The reaction BuPO3H2 → PC4H10O3* + H* (BuPO3H2 = butylphosphonic acid) on a-Ta2O5 slab with 4.7 surface OH per nm² (in-plane cell area 1.27 nm², pressure of the gas 10 Pa) was studied in transition-state theory on r2SCAN+rVV10 (remark: this method missed its lab check on sticking probabilities; a higher saddle may lie on the way; no saddle was found; one patch of a glass that a learned potential made; the slab has a lower form), where its log₁₀ of the forward reaction rate per surface site (s⁻¹) at 250 °C, back reaction ignored equals 4.3.
The reaction MoO2Cl2 → MoO2Cl* + Cl* at a full inhibitor layer of butanoic acid (bound by nPrCOOH → C4H7O* + O* + ½ H2; 3.9 per nm²), less one molecule per cell, on bare Mo(110) slab (in-plane cell area 1.54 nm², pressure of the gas 10 Pa) was studied in transition-state theory on optB88-vdW//r2SCAN+rVV10 (remark: not checked against measurements; with estimated vibrations), where its log₁₀ of the forward reaction rate per surface site (s⁻¹) at 400 °C, back reaction ignored equals 4.2.